Computed values

CuSbS (Pnma, no. 62) by r2SCAN → ρ_calc 5.36 g/cm3, energy above the lowest-energy combination of other phases 39 meV per atom, E_coh 3.33 eV atom⁻¹, N(E_F) 0.01 per eV per atom
Sb2Se2S (R-3m) by r²SCAN+rVV10 → ρ_calc 5.50 g/cm3, energy above the lowest-energy combination of other phases 24 meV per atom, E_coh 3.09 eV atom⁻¹
La4Ag3Ga (Pmm2, no. 25) by r2SCAN → ρ_calc 6.91 g/cm3, energy above the lowest-energy combination of other phases 34 meV per atom, E_coh 3.74 eV atom⁻¹, N(E_F) 0.97 per eV per atom
β-LuAlB4 by r²SCAN+rVV10 → ρ_calc 6.98 g/cm3, energy above the lowest-energy combination of other phases -38 meV per atom, E_coh 6.14 eV atom⁻¹, N(E_F) 0.11 per eV per atom